Calculated properties

Calculations on the yttrium zinc aluminum germanide YZnAlGe2 (space group P3m1) with r2SCAN yield a heat of formation of -0.52 eV atom⁻¹.